Computed values

compound & symmetry & system & method & result \\
\hline
Nb5Hf & C2/m & -1.5% uniaxial strain along [100] & WC & density of states within about 0.2 eV of the Fermi energy 1.476 states/eV per atom \\
YScInN3 & P3m1 & - & DFT (PBEsol) & compression modulus 185 GPa \\
SrZrPb2O7 & C2 & - & DFT (PBEsol) & compression modulus 106 GPa \\
orthorhombic ordered Ca4NPTe0.5Se0.5 & Amm2, orthorhombic & - & DFT (r2SCAN) & D_calc 3.121 g/cc; mean nearest-neighbour distance 2.552 Å; lattice parameter a 6.590 Å; unit-cell edge length b 6.580 Å; c lattice constant 15.14 Å; average distance from Te to its 9 nearest neighbors 3.245 Å \\